[AM05] TaPt6Al (P4/mmm, tetragonal): average volume per atom = 14.9 Å³ per atom
[DFT-PBEsol] ZrV2C2 (R-3m, rhombohedral): C33 = 409.2 GPa, C44 = 78.69 GPa, Poisson's ratio (Hill) = 0.283, longitudinal wave velocity of the polycrystalline aggregate = 7.645 km/s, polycrystalline transverse sound velocity = 4.207 km/s, Debye temperature ΘD from the average sound velocity = 617.4 K
[MACE-MPA-0 (machine-learned potential)] Y6As2PSb3 (C2/m, monoclinic): wavenumber of the lowest-lying optical phonon at the Brillouin zone centre (negative if imaginary) = 76.97 cm⁻¹
[DFT-PBEsol] SnGe (F-43m), -1.5% biaxial strain in the (110) plane: average volume per atom = 28.0 Å³ per atom
[hybrid DFT (HSE06)] Al2ScPd2 (C2/m, monoclinic): near-Fermi-level density of states (DOS, window half-width ≈ 0.2 eV) = 0.286 states/eV per atom
[DFT (r2SCAN)] barium oxide (BaO) (P42/mnm, tetragonal): wavenumber of the lowest-lying optical phonon at the Brillouin zone centre (negative if imaginary) = 28.50 cm⁻¹
[WC] NaZnCdGaO4 (I-4, tetragonal) (remark: doubtful: it relaxed to a cell whose proportions differ from the given one's by over 8%): compression modulus = 85 GPa
[DFT-PBEsol] Y2ScRh3Ni6 (C2/m): alloy formation enthalpy from the P4/mmm parent compounds ScRhNi2 and YRhNi2 = 6.060 meV per atom, Poisson's ratio (Hill) = 0.322, longitudinal wave velocity of the polycrystalline aggregate = 5.274 km/s, polycrystalline transverse sound velocity = 2.702 km/s, Debye temperature ΘD from the average sound velocity = 374.0 K
[DFT (LDA)] Rh2IrCu3 (Amm2): calculated E_gap = 0.00 eV
[HISS] InGaP2 (P-4m2, tetragonal), m/n superlattice, m = 3, n = 3: calculated E_gap = 2.22 eV [experiment: Ga0.5In0.5P (alloy, F-43m): band gap 1.9 eV (298 K, direct, disordered, lattice-matched to GaAs, spectroscopic ellipsometry)]
[optB88-vdW] CSi11 (P3m1, trigonal) (remark: doubtful: it includes the strain energy of another functional's geometry): formation enthalpy = 0.17 eV per atom
[DFT-PBEsol] Ag4SnSb (C2/m): calculated density = 9.356 g/cm³, mean nearest-neighbor separation = 2.809 Å, lattice parameter a = 9.238 Å, lattice parameter b = 3.300 Å, unit-cell parameter c = 8.859 Å, lattice angle β of the conventional cell = 118.0 °